DFT results

We ran r²SCAN on CaVNiP2 [I-4m2] and found that its worst-axis ρ0λ is 33.8 ×10⁻¹⁶ Ω m² and its spin polarisation of the current is 86 %.

We ran r²SCAN on rhombohedral Y4RhZn2Al [R-3m, No. 166] and found that its worst-axis ρ0λ is 23.8 ×10⁻¹⁶ Ω m².

When tetragonal Fe5Ni2Ir [I4/mmm, No. 139] is calculated with r²SCAN, the worst-axis ρ0λ is 10.4 ×10⁻¹⁶ Ω m² and the spin polarisation of the current is 65 %.

When IrPtZn4Si2 [P-6m2] is calculated with r²SCAN, the worst-axis ρ0λ is 134 ×10⁻¹⁶ Ω m².

We ran r²SCAN on trigonal Ba2PtZn6 [P-3m1, No. 164] and found that its worst-axis ρ0λ is 17.7 ×10⁻¹⁶ Ω m².

We ran r2SCAN+rVV10 on Sr8NiCu2 [C2/m] and found that its worst-axis ρ0λ is 60.1 ×10⁻¹⁶ Ω m² and its spin polarisation of the current is -37 %.

When tetragonal TiFePt14 [P4/mmm, No. 123] is calculated with r²SCAN, the worst-axis ρ0λ is 10.3 ×10⁻¹⁶ Ω m² and the spin polarisation of the current is -3 %.

We ran r²SCAN on hexagonal Gd7Pd3 [P63mc, No. 186] and found that its worst-axis ρ0λ is 67.0 ×10⁻¹⁶ Ω m² and its spin polarisation of the current is -31 %.

We ran r²SCAN on orthorhombic LaAgZn2Al [Imm2, No. 44] and found that its worst-axis ρ0λ is 13.3 ×10⁻¹⁶ Ω m².

When tetragonal CaPt2ZnAl [I-4m2, No. 119] is calculated with r²SCAN, the worst-axis ρ0λ is 13.1 ×10⁻¹⁶ Ω m².

When orthorhombic MgIr2Ga3 [Cmmm, No. 65] is calculated with r²SCAN, the worst-axis ρ0λ is 15.6 ×10⁻¹⁶ Ω m².

We ran r²SCAN on rhombohedral Sr2Ir5Zn12 [R-3m, No. 166] and found that its worst-axis ρ0λ is 29.4 ×10⁻¹⁶ Ω m² and its spin polarisation of the current is 2 %.

We ran r²SCAN on orthorhombic MgCuGa [Pnma, No. 62] and found that its worst-axis ρ0λ is 17.0 ×10⁻¹⁶ Ω m².

We ran r²SCAN on Ba2Cu6P3 [P-62m] and found that its worst-axis ρ0λ is 184 ×10⁻¹⁶ Ω m².

When Y2Pt4Al3Si [P-4m2] is calculated with r²SCAN, the worst-axis ρ0λ is 55.7 ×10⁻¹⁶ Ω m².

When monoclinic Mn2TiTe4 [C2/m, No. 12] is calculated with r²SCAN, the worst-axis ρ0λ is 53.1 ×10⁻¹⁶ Ω m² and the spin polarisation of the current is 100 %.

We ran r²SCAN on Zr3ZnIn [P21/m] and found that its worst-axis ρ0λ is 45.1 ×10⁻¹⁶ Ω m².

We ran r²SCAN on orthorhombic TaZn5 [Cmmm, No. 65] and found that its worst-axis ρ0λ is 20.1 ×10⁻¹⁶ Ω m².

We ran r²SCAN on orthorhombic Pd5Si [Cmcm, No. 63] and found that its worst-axis ρ0λ is 15.6 ×10⁻¹⁶ Ω m².

We ran r²SCAN on Ta4NbW3 [Pmmm] and found that its worst-axis ρ0λ is 8.24 ×10⁻¹⁶ Ω m².

We ran r²SCAN on orthorhombic TiAl2 [Cmmm, No. 65] and found that its worst-axis ρ0λ is 25.4 ×10⁻¹⁶ Ω m².

When monoclinic Mg2HfTaN4 [P2/m, No. 10] is calculated with r²SCAN, the worst-axis ρ0λ is 30.8 ×10⁻¹⁶ Ω m².

When Y2CuGa3 [P3m1] is calculated with r²SCAN, the worst-axis ρ0λ is 109 ×10⁻¹⁶ Ω m².

We ran r²SCAN on Lu5Tl3 [P63/mcm] and found that its worst-axis ρ0λ is 30.3 ×10⁻¹⁶ Ω m².

When tetragonal Ni5AsSe2 [I4/mmm, No. 139] is calculated with r2SCAN+rVV10, the worst-axis ρ0λ is 61.0 ×10⁻¹⁶ Ω m² and the spin polarisation of the current is 40 %.

We ran r²SCAN on orthorhombic TmRh4Ge2 [Pnma, No. 62] and found that its worst-axis ρ0λ is 59.0 ×10⁻¹⁶ Ω m².

When tetragonal Fe3Pd4Cu [P4/mmm, No. 123] is calculated with r²SCAN, the worst-axis ρ0λ is 14.1 ×10⁻¹⁶ Ω m² and the spin polarisation of the current is 48 %.

We ran r²SCAN on monoclinic AgZn2Ga8 [C2/m, No. 12] and found that its worst-axis ρ0λ is 19.4 ×10⁻¹⁶ Ω m².

We ran r²SCAN on monoclinic EuBiO2(NO3) [Cm, No. 8] and found that its worst-axis ρ0λ is 333 ×10⁻¹⁶ Ω m² and its spin polarisation of the current is 100 %.

When tetragonal Zr2TiNbO [P4/mmm, No. 123] is calculated with r²SCAN, the worst-axis ρ0λ is 12.1 ×10⁻¹⁶ Ω m² and the spin polarisation of the current is 1 %.

We ran r²SCAN on tetragonal CaPd2PtB [P4/mmm, No. 123] and found that its worst-axis ρ0λ is 13.7 ×10⁻¹⁶ Ω m².

We ran r²SCAN on C14 ScOs2 and found that its worst-axis ρ0λ is 17.9 ×10⁻¹⁶ Ω m².